otherwise H-covered Si(001) with a (2×1) reconstruction, reaction Cl* + H* → HCl(g) (recombinative desorption; both atoms leave one Si atom) with both atoms from the first of two neighbouring top atoms that aren't dimerised (SiH-Cl and GeH-H), A = 2.36 nm² per surface cell | HSE06-D3(BJ)//r2SCAN+rVV10 (remark: r2SCAN+rVV10 missed its lab check on barriers) | barrier height: 2.69 eV | reverse barrier from the adsorbed products: 0.66 eV
non-crystalline SiO2, reaction Si-O + HF → Si-F + H-O of one molecule with one Si-O bond, for the bond with the lowest-lying transition state identified | r2SCAN on r2SCAN+rVV10 geometries (remark: barely checked against measurements; a learned potential made the glass; probably about 0.2 eV too low, to judge by coupled cluster on molecules) | energy barrier relative to the most stable pre-reaction complex at the bond: 0.89 eV
amorphous Si3N4 surface with 4.3 NH2 nm⁻² and 4.3 NH nm⁻², reaction HexSH → C6H13S* + H* (by S-H scission, opening one of the surface's Si-N bonds; HexSH = hexanethiol), A = 1.16 nm² per cell | HSE06-D3(BJ)//r2SCAN+rVV10 (remark: r2SCAN+rVV10 missed its lab check on barriers; its edge-sharing tetrahedra may be unusually reactive; one patch of a glass that a learned potential made; the slab has a lower form) | activation energy from the adsorbed state: 0.74 eV | energy of the transition state with respect to the separated reactants: -0.28 eV
clean Si0.5Ge0.5(100)-p(2×2) with buckled dimers, reaction PH3 → PH2* + H*, A = 1.22 nm² per cell | optB88-vdW//r2SCAN+rVV10 (remark: r2SCAN+rVV10 missed its lab check on barriers; a lower path may exist; one random arrangement of the alloy) | activation energy from the adsorbed state: 0.55 eV | energy of the transition state with respect to the separated reactants: -0.52 eV